formula & system & method & remark & result \\
\hline
amorphous Si$_{36}$N$_{22}$C$_{28}$H$_{54}$ (SiCN:H, [H] = 39 at.%) & one CO molecule & transition-state theory on r2SCAN+rVV10 & not checked against measurements; the glass is a bond-switching model; for the intact gas, which may also react with the glass; uncertain by an order of magnitude or more; a real film may be far more permeable; in some cells the gas only turns or shifts at the saddle & log10 of the permeability coefficient in mol/(m·s·Pa) at infinite dilution and 25 °C, median over 5 simulation cells -22.2; log10 of the permeability coefficient in mol/(m·s·Pa) at infinite dilution and 200 °C, median over 5 simulation cells -19.5; log10 of the permeability coefficient in mol/(m·s·Pa) at infinite dilution and 400 °C, median over 5 simulation cells -18.1 \\
CH$_{2}$-bridged OSG (SiCOH) with CH$_{2}$ at 25% of the bridging sites (modeled as Si$_{32}$C$_{16}$O$_{48}$H$_{32}$) & one NO molecule, site: one cell's bottleneck, ring: 10 Si, 3 C, 7 O, center to nearest atom of undisturbed glass: 1.62 Å, shortest contact: O–H 2.10 Å & transition-state theory on r2SCAN+rVV10 & not checked against measurements; the glass is a bond-switching model; the search can miss sites where the gas takes an electron or reacts; uncertain by an order of magnitude or more; a real film may be far more permeable & log_10 of the 25 °C dilute-gas permeability through that cell, expressed in mol s⁻¹ m⁻¹ Pa⁻¹ -25.9; log_10 of the 200 °C dilute-gas permeability through that cell, expressed in mol s⁻¹ m⁻¹ Pa⁻¹ -22.1; log_10 of the 400 °C dilute-gas permeability through that cell, expressed in mol s⁻¹ m⁻¹ Pa⁻¹ -20.0 \\
threefold-coordinated (sp²) amorphous BN & one HF molecule, at the bottleneck of one simulation cell, within a ring of 9 B and 9 N, centered 2.15 Å from the nearest atom of the unperturbed glass, shortest contact H···N 1.45 Å & transition-state theory on r2SCAN+rVV10 & not checked against measurements; the glass is a bond-switching model; for the intact gas, which may also react with the glass; uncertain by an order of magnitude or more; a real film may be far more permeable & log_10 of the 200 °C dilute-gas permeability through that cell, expressed in mol s⁻¹ m⁻¹ Pa⁻¹ -16.3; log_10 of the 400 °C dilute-gas permeability through that cell, expressed in mol s⁻¹ m⁻¹ Pa⁻¹ -15.9 \\
amorphous porous organosilicate (SiCOH) with a 2:3 molar ratio of methyl groups to silicon (Si$_{27}$C$_{18}$O$_{45}$H$_{54}$ structural model) & one triplet O2 molecule, in the limiting constriction of one cell, whose centre lies 2.96 Å from the nearest atom of the undistorted network, shortest contact 2.92 Å for O···H & transition-state theory on r2SCAN+rVV10 & not checked against measurements; the glass is a bond-switching model; the search can miss sites where the gas takes an electron or reacts; may be far too high, as there is hardly a barrier; a lower path may be missing; the top is approximate, as no saddle converged; uncertain by an order of magnitude or more; a real film may be far more permeable & log_10 of the 25 °C dilute-gas permeability through that cell, expressed in mol s⁻¹ m⁻¹ Pa⁻¹ -11.6; log_10 of the 200 °C dilute-gas permeability through that cell, expressed in mol s⁻¹ m⁻¹ Pa⁻¹ -12.1; log_10 of the 400 °C dilute-gas permeability through that cell, expressed in mol s⁻¹ m⁻¹ Pa⁻¹ -12.2 \\
a-GeS$_{2}$ & one He atom, in the limiting constriction of one cell, whose centre lies 2.71 Å from the nearest atom of the undistorted network, shortest contact 2.75 Å for He···S & transition-state theory on r2SCAN+rVV10 & not checked against measurements; a learned potential made the glass; uncertain by an order of magnitude or more; a real film may be far more permeable & log_10 of the 25 °C dilute-gas permeability through that cell, expressed in mol s⁻¹ m⁻¹ Pa⁻¹ -15.8; log_10 of the 200 °C dilute-gas permeability through that cell, expressed in mol s⁻¹ m⁻¹ Pa⁻¹ -14.7; log_10 of the 400 °C dilute-gas permeability through that cell, expressed in mol s⁻¹ m⁻¹ Pa⁻¹ -14.2 \\
hydrogenated amorphous silicon carbonitride (SiCN:H) with 21% H (modelled as Si46N32C26H28) & one HF molecule & transition-state theory on PBE0-D3(BJ) on r2SCAN+rVV10 geometries & not checked against measurements; the glass is a bond-switching model; may hold only below about 10^-1 Pa; for the intact gas, which may also react with the glass; may be too low, as a cell with no path isn't counted; uncertain by an order of magnitude or more; a real film may be far more permeable; in some cells the gas reacts beyond the saddle, or one of the path's saddles is unconfirmed, so the barrier may be too low & log10 of the permeability coefficient in mol/(m·s·Pa) at infinite dilution and 25 °C, median over 3 simulation cells -22.0 \\
a-Si$_{4}$O$_{5}$N$_{2}$ & one NH3 molecule & transition-state theory on r2SCAN+rVV10 & not checked against measurements; a learned potential made the glass; uncertain by an order of magnitude or more; a real film may be far more permeable; in some cells a lower path may be missing, or one of the path's saddles is unconfirmed, so the barrier may be too low & log10 of the permeability coefficient in mol/(m·s·Pa) at infinite dilution and 200 °C, median over 5 simulation cells -27.0; log10 of the permeability coefficient in mol/(m·s·Pa) at infinite dilution and 400 °C, median over 5 simulation cells -23.6; log10 of the permeability coefficient in mol/(m·s·Pa) at infinite dilution and 900 °C, median over 5 simulation cells -20.1 \\
amorphous SiO2 of ordinary density, built by bond switching & one He atom, at one cell's bottleneck, in a ring of 8 Si and 8 O atoms, centred 2.12 Å from the nearest atom of the undisturbed glass, closest contact He to O 2.34 Å & transition-state theory on r2SCAN+rVV10 & this method missed its lab check on average over such films; the glass is a bond-switching model; uncertain by an order of magnitude or more; this model of silica is too open, and so too permeable & log_10 of the 25 °C dilute-gas permeability through that cell, expressed in mol s⁻¹ m⁻¹ Pa⁻¹ -16.6; log_10 of the 200 °C dilute-gas permeability through that cell, expressed in mol s⁻¹ m⁻¹ Pa⁻¹ -15.2; log_10 of the 400 °C dilute-gas permeability through that cell, expressed in mol s⁻¹ m⁻¹ Pa⁻¹ -14.5; log_10 of the 900 °C dilute-gas permeability through that cell, expressed in mol s⁻¹ m⁻¹ Pa⁻¹ -13.8 \\